GaNiRuMn in F-43m by MACE-MPA-0 (machine-learned potential) -> heat of formation -0.24 eV per atom
Bi2TeO5 in Aem2 by MACE-MPA-0+D3(BJ) (machine-learned potential) -> heat of formation -1.45 eV per atom
Cd6SnO8 in Fm-3m by LDA (remark: doubtful: it includes the strain energy of another functional's geometry) -> heat of formation -1.39 eV per atom
NiCu2Co3W2 in C2 by PBEsol -> heat of formation 0.07 eV per atom
Ga5InNP4As in R3 by PBEsol -> heat of formation -0.29 eV per atom
Ni5Cu2 in C2/m by BEEF-vdW (remark: doubtful: it includes the strain energy of another functional's geometry) -> heat of formation 0.05 eV per atom
Ta2RuCo5 in Cmmm by rev-vdW-DF2 (remark: doubtful: it includes the strain energy of another functional's geometry) -> heat of formation -0.25 eV per atom
ZnAgCuPt6 in Fmm2 by LDA (remark: doubtful: it includes the strain energy of another functional's geometry) -> heat of formation -0.10 eV per atom
PdF4 in Cmce, sheet, 1 layer by r2SCAN+D3(BJ) -> heat of formation -1.23 eV per atom
In2Sc6O in Fm-3m by PBEsol -> heat of formation -1.01 eV per atom
MnSeO4 (manganese selenate) in Cmcm by PBEsol -> heat of formation -0.97 eV per atom
PdK2S2 in Cmc2_1 by r2SCAN+SOC (remark: doubtful: it includes the strain energy of another functional's geometry) -> heat of formation -1.08 eV per atom
MnTiS4 in P2/m by r²SCAN (remark: doubtful: it includes the strain energy of another functional's geometry) -> heat of formation -1.14 eV per atom
Sc2InN3 in P4/nmm by vdW-DF2 (remark: doubtful: it includes the strain energy of another functional's geometry) -> heat of formation -1.32 eV per atom
Ga2Cu5In in I4/mmm by HSE06 (remark: doubtful: it includes the strain energy of another functional's geometry) -> heat of formation -0.03 eV per atom
IrRu2Ti4 in P-1 by PET-OMat-S (machine-learned potential) -> heat of formation -0.71 eV per atom
Zr3Pt3ZnAl2 in Amm2 by HSE06 (remark: doubtful: it includes the strain energy of another functional's geometry) -> heat of formation -1.13 eV per atom
Sr7Ba2 in P-3m1 by PBEsol -> heat of formation 0.00 eV per atom
Ta4Nb2Zr2SiGe3 in I4mm by AM05 (remark: doubtful: it includes the strain energy of another functional's geometry) -> heat of formation -0.56 eV per atom
Zn3Sc4Si in R-3m by r²SCAN -> heat of formation -0.50 eV per atom
Ti2MoAu in Fm-3m by HSE06 (remark: doubtful: it includes the strain energy of another functional's geometry) -> heat of formation -0.26 eV per atom
AlAu2Zr3 in Fd-3m by r2SCAN+D3(BJ)-ATM -> heat of formation -0.53 eV per atom
Sn6SiO8 in F-43m by r2SCAN+rVV10 (remark: doubtful: it includes the strain energy of another functional's geometry) -> heat of formation -1.72 eV per atom
Ir4CuGa3 in I4/mmm by HSE06 (remark: doubtful: it includes the strain energy of another functional's geometry) -> heat of formation -0.47 eV per atom
CoRb2F6 in Fm-3m by WC (remark: doubtful: it includes the strain energy of another functional's geometry) -> heat of formation -2.21 eV per atom
Ta4Nb3VW4Mo4 in Amm2 by PBEsol -> heat of formation -0.11 eV per atom
HgZn3Mg4F8 in R-3m by HSE06 (remark: doubtful: it includes the strain energy of another functional's geometry) -> heat of formation -2.53 eV per atom
In2ZnPd2 in P4/mbm by optPBE-vdW (remark: doubtful: it includes the strain energy of another functional's geometry) -> heat of formation -0.36 eV per atom
Pt4Si in P4/nmm by r2SCAN+D3(BJ) -> heat of formation -0.48 eV per atom
Zn2AuAg3Pd4 in Amm2 by SG4 -> heat of formation -0.30 eV per atom
La2S3 in R-3c by HSE06 -> heat of formation -2.37 eV per atom [experimental value: La2S3 (phase not stated): formation enthalpy -306.8 kcal/mol (298 K)]
GaNi2Ti2 in P4/mbm by LDA (remark: doubtful: it includes the strain energy of another functional's geometry) -> heat of formation -0.54 eV per atom